Within HLE16, GaAl$_4$Sb$_5$ in I$\bar{4}$m2, tetragonal is found to have an electron effective mass of 0.07 electron masses.
Within DFT-HSE06, KNaCu2Br4 in I222 is found to have an electron effective mass of 0.48 electron masses.
Within mBJ, LiClF$_2$ in P6$_3$/mmc, hexagonal is found to have an electron effective mass of 1.37 electron masses.
Na$_2$Mg$_2$Si$_2$O$_7$ in P$\bar{3}$1m, trigonal was studied in DFT-PBEsol, where its electron effective mass equals 0.42 electron masses.